PBE0-D3(BJ)//ωB97X-D3(BJ) predicts that the gas-phase dissociative electron attachment e⁻ + InMe(iPr) → In(iPr) + CH3⁻ (remark: not checked against measurements) has a thermochemical threshold energy at 0 K of 1.25 eV.

RPBE//rev-vdW-DF2 gives cyclo-CH(SiCl$_{2}$)CHCHCHCH adsorbed on the Ni/Si-terminated NiSi(111) surface (remark: the same calculation in rev-vdW-DF2 missed its lab check) a formation energy (against HCl(g), SiH4(g), CH4(g) and H2(g)) of 4.56 eV.

r2SCAN+rVV10 gives Pt(MeCp)Me3 adsorbed on Ru(0001), with a quarter layer of O in hcp hollows (2×2) (molecular adsorbate, areal density 0.99 nm⁻²) (remark: partly dissociated, with a bond stretched by over 18%) a deformation energy of the surface of 0.15 eV, a deformation energy of the adsorbate of 3.11 eV, an interaction energy of the deformed adsorbate and surface of -4.67 eV and a nonlocal dispersion term of the adsorption energy of -1.06 eV.

G₀W₀@r2SCAN + r2SCAN relaxation energies predicts that aluminum at an interstitial site (Al$_{\mathrm{i}}$) in beta-Si$_{3}$N$_{4}$ (#176) (remark: a lower state may be missing; an unsure finite-size correction; a charge may not be stable; the host's gap may be too narrow; not converged with the cell's size; not checked against measurements) has a transition level above valence band (+3/+2) of 1.81 eV.

optB88-vdW//rev-vdW-DF2 predicts that TiHCl$_{3}$_ads → TiCl$_{3}$_ads + H_ads on aluminum-terminated Al$_{3}$Ti(110) (remark: the same calculation in rev-vdW-DF2 missed its lab check) has an activation barrier from the adsorbed reactant of 0.78 eV.

transition-state theory on optB88-vdW//r2SCAN+rVV10 (no better than guessing on published processes) predicts that the initial uptake of (cyclopentadienyl)tris(dimethylamido)hafnium with no inhibitor on bare Ru(0001) versus amorphous HfO2 with 6.7 OH per nm² (precursor at 10 Pa) (remark: r2SCAN+rVV10 missed its lab check on sticking probabilities; first steps on ideal surfaces, not a film's selectivity; one patch of a glass that a learned potential made; this approach missed its lab check on selectivity; uptake on Ru(0001) may be too high) has a log10 of the uptake rate on Ru(0001) over that on HfO2 (150 °C) of 0.0, a log10 of the uptake rate on Ru(0001) over that on HfO2 (250 °C) of 0.0 and a log10 of the uptake rate on Ru(0001) over that on HfO2 (350 °C) of 0.0.

PBE0-D3(BJ)//ωB97X-D3(BJ) gives the gas-phase ion-pair formation e⁻ + n-C3F7OCF=CF2 → CF3CFCF2OCFCF2⁺ (rearranged) + F⁻ + e⁻ (parent molecule: perfluoro(propyl vinyl ether)) (remark: not checked against measurements; a ground state's spin is unsure) a thermochemical threshold energy at 0 K of 10.71 eV.

PBEsol gives (Gd, Nb) co-doped monoclinic HfO$_{2}$ (P21/c) with 12.5% Gd and 12.5% Nb on the cation sites (no applied stress, one SQS realization with cell contents Hf$_{24}$Gd$_{4}$Nb$_{4}$O$_{64}$) (remark: not checked against measurements) an energy relative to the polar Pca21 phase of -35.3 meV per formula unit.

PBE0-D3(BJ) gives the gas-phase reaction SrCp2 + HF → SrCpF + CpH a magnitude of the transition state's imaginary frequency of 832 cm-1, a F-H distance in the transition state (breaking bond) of 1.226 Å, a Sr-C distance in the transition state (breaking bond) of 3.001 Å, a C-H distance in the transition state (forming bond) of 1.347 Å and a Sr-F distance in the transition state (forming bond) of 2.351 Å.

DD-r2SCAN + one-dimensional multiphonon theory with HSE06 coupling predicts that a missing oxygen atom next to a missing oxygen atom (VO–VO) in beta-Ga$_{2}$O$_{3}$ (#12) (first O site 3-coordinate by Ga, mean 1.91 Å, second O site 3-coordinate by Ga, mean 1.87 Å, spin-only moments 1 μB (charge +3) and 0 μB (charge +2), charge +3 in a higher-lying local minimum) (remark: one charge is never the lowest (negative U); the pair isn't bound at some charges; other routes probably dominate; such values missed their lab check badly, and real capture can be far faster) has a direct multiphonon capture cross-section at 300 K (electron capture at charge +3) of 3e-22 cm².

ωB97M-V/SMD//B3LYP-D4 predicts that the oxidative attack of aqueous HO$_{2}$⁻ on the Si–Ge bond of the Si(SiH$_{3}$)$_{2}$(OH)–GeH$_{3}$ cluster model of SiGe (1 M etchant, +3 explicit H2O, multi-step oxidation) (remark: this method missed its lab check; the change with temperature is unreliable; ωB97M-V's barriers for Ge and SiGe are far above those from measured etch rates) has a Gibbs energy barrier at 80 °C (largest rise from the reactants or any minimum reached first) of 30.5 kJ/mol and a log10 of the Eyring rate per bond in s⁻¹ (80 °C, 1 mol/L of etchant) of 8.4.

RPBE//rev-vdW-DF2 predicts that SiCl$_{2}$I$_{2}$_ads → SiClI$_{2}$_ads + Cl_ads on silicon-terminated TaSi$_{2}$(10$\bar{1}$2) (remark: the reactant is unbound in this method, so this means little) has an activation barrier from the adsorbed reactant of 0.52 eV.

r2SCAN+rVV10//rev-vdW-DF2 predicts that NH3 adsorbed on Si-terminated C54-TiSi2(111) (remark: the same calculation in rev-vdW-DF2 missed its lab check) has an adsorption energy (negative if bound) of -0.77 eV.

HSE06 on r2SCAN+rVV10 geometries gives cation–anion codoped Pca2₁ ZrO$_{2}$ (Ga on 3.12% of cation sites, F on 1.56% of anion sites) (no applied stress, one quasirandom Zr$_{31}$GaO$_{63}$F supercell, single-domain homogeneous reversal by way of the T phase (P4_2/nmc)) (remark: not checked against measurements) a switching barrier of 35.0 meV per formula unit.

PBE0-D3(BJ)//ωB97X-D3(BJ) gives an intermediate in the gas-phase ligand-exchange reaction Hf(CH$_{3}$O)$_{4}$ + Al(CH$_{3}$)$_{3}$ → Hf(CH$_{3}$O)$_{3}$(CH$_{3}$) + Al(CH$_{3}$O)(CH$_{3}$)$_{2}$ (singlet, both breaking and forming bonds present) (remark: not checked against measurements) an enthalpy at 298 K relative to the separated reactants of -116.3 kJ/mol.

rev-vdW-DF2 gives the band of the Hf-O stretch of OH bonded to Hf (one mode per cell) at the reacting site after the step O-HfCl3* + H2O → O-HfCl2(OH)* + HCl (earlier: HfCl4 binds at O-H and loses Cl as HCl) on α-cristobalite SiO2(101) with 4.9 single silanols per nm² (1.6 nm² cell) (remark: the product may have lower forms) a mean length of the stretching bonds of 2.004 Å.

scalar-relativistic PBE0 predicts that a neutral Ni atom interacting with a neutral Zr atom in vacuum (lowest-energy electronic solution found, classical scattering integral over the repulsive part of the pair potential, energy as E$_{CM}$) (remark: not checked against measurements) has a momentum-transfer cross section (at 100 eV) of 3.65 Å², a momentum-transfer cross section (at 300 eV) of 2.35 Å², a momentum-transfer cross section (at 1000 eV) of 1.36 Å² and a momentum-transfer cross section (at 3000 eV) of 0.721 Å².

vdW-DF2 gives SiMe3(OH) adsorbed on bare Rh(111) (molecular adsorbate, areal density 1.01 nm⁻²) a shortest bond from adsorbate O to surface Rh of 2.37 Å.

ωB97M-V//PBE0-D3(BJ) predicts that gaseous RhCl(CO)2 has a ground-state spin multiplicity of 1.

scalar-relativistic r2SCAN gives an isolated pair of neutral S and Ca atoms (lowest electronic state found) an energy of the next electron configuration found above the lowest (1.5 Å apart) of 0.19 eV and an energy of the next electron configuration found above the lowest (1.6 Å apart) of 0.86 eV.

ωB97M-V//ωB97X-D3(BJ) gives the vapor-phase ligand metathesis of MoF$_{6}$ with BCl$_{3}$ giving MoClF$_{5}$ and BCl$_{2}$F a Eckart tunneling factor at the highest transition state (100 °C) of 1, a Eckart tunneling factor at the highest transition state (200 °C) of 1, a Eckart tunneling factor at the highest transition state (300 °C) of 1 and a Eckart tunneling factor at the highest transition state (400 °C) of 1.

r2SCAN predicts that an O atom (of a hydroxyl; neighbours In at 2.17 Å (which has 6 O), In at 2.25 Å (6 O), In at 2.29 Å (6 O); H at 0.967 Å; 0.97 Å from the defect) at interstitial H (charge +1; as a hydroxyl; nearest metals In at 2.7 Å, In at 2.7 Å, In at 2.8 Å, In at 3.2 Å and Ga at 3.4 Å) in amorphous In-Ga-Zn oxide (In:Ga:Zn = 2:1:1) (remark: not checked against measurements; a learned potential made the glass; without the cell's charged background, about 0.2 eV higher per unit of positive charge; with the core hole its sign may differ) has an initial-state O 1s binding-energy shift (relative to its element's mean in the defect-free film) of 1.30 eV and an initial-state O 1s binding-energy shift (relative to the same atom without the defect) of 1.89 eV.

RPBE//rev-vdW-DF2 predicts that the reaction Ir(C2H4)2(acac)* → Ir(CH3C(O)CC(CH3)O)(C2H4)2* + H* on Ir(211) (acac: acetylacetonate) (remark: this method puts whole depositions too far uphill) has a reaction energy (each species adsorbed separately) of -1.42 eV.

HSE06 predicts that a native oxygen interstitial (O$_{\mathrm{i}}$) in m-HfO$_{2}$ (ground-state configuration in each charge state) (remark: not checked against measurements) has a transition level above valence band (+1/0) of 0.94 eV, a pressure coefficient of the transition level's height above the valence band (+1/0) of -22 meV/GPa and a pressure coefficient of the transition level's depth below the conduction band (+1/0) of 22 meV/GPa.